Simulation summary

Q: What does r²SCAN+rVV10 give for C19H14O2S3 [P-1]?
A: The electron mass (at 17° from b) is 4.2 m_e, the electron mass (at 23° from [101]) is 14 m_e and the electron mass (at 10° from [10−1]) is 30 m_e.

Q: What does r²SCAN give for Zn₇Ga [No. 225]?
A: The wavelength (dip in reflectance) is 440 nm and the reflectance (dip in reflectance) is 71 %.

Q: What does r²SCAN+rVV10 give for Rb3TiBr7 [Cm]?
A: The mean Bader charge (Rb) is 0.86 e, the mean Bader charge (Ti) is 1.95 e and the mean Bader charge (Br) is -0.65 e.

Task: estimate the r²SCAN result for CsTlMo₂O₈ [No. 164].
Answer: field gradient Vzz (Mo) 1.59 ×10²¹ V/m², field gradient's asymmetry (Mo) 0.00, quadrupole coupling size (Mo) 0.847 MHz and highest NQR line (Mo) 0.254 MHz

Task: estimate the r²SCAN result for Ta3RhBe8 [P3m1].
Answer: unscreened plasma energy of free electrons 2.35 eV, least unscreened plasma energy over polarisations 2.23 eV, lowest plasmon 20.68 eV, plasmonic quality −ε1/ε2 at 633 nm 0.02, sunlight absorbed by an opaque piece 42 % and daylight through a 10 nm film 19 %

Q: What does r²SCAN+rVV10 give for Na₆ICl₅ [No. 12]?
A: The hole mass (along [101]) is 1.0 m_e and the hole mass (along [10−1]) is 6.3 m_e.

Task: estimate the r²SCAN shifted to the HSE06 gap result for Ba₅Sb₂O₉(O₂) [No. 15].
Answer: refractive index at long wavelengths 1.89, electronic permittivity 3.56, refractive index at 589 nm 1.92, birefringence at long wavelengths 0.038, birefringence at 589 nm 0.040 and Abbe number 44

Q: What does r²SCAN give for CoNi2 [C2/m]?
A: The magnetic moment is 1.11 μB per atom.

Q: What does r²SCAN+U give for NiPt₂F₈ [No. 12]?
A: The field gradient Vzz (Ni) is -2.20 ×10²¹ V/m², the field gradient's asymmetry (Ni) is 0.12, the quadrupole coupling size (Ni) is 8.63 MHz and the highest NQR line (Ni) is 4.33 MHz.

Q: What does r²SCAN+U shifted to the HSE06 gap give for NaHf₂VF₁₁ [No. 12]?
A: The refractive index at long wavelengths is 1.49, the electronic permittivity is 2.23, the refractive index at 589 nm is 1.50, the birefringence at long wavelengths is 0.041, the birefringence at 589 nm is 0.049 and the Abbe number is 49.

Task: estimate the r²SCAN result for Rh₂CuSi [No. 225].
Answer: absorption of a small sphere in water (400 to 700 nm) 17 μm²/μm³ and absorption of a small sphere in water (700 to 1350 nm) 5.7 μm²/μm³

Q: What does r²SCAN give for Zr₄Bi₂AsP [No. 164]?
A: The bulk modulus is 110 GPa.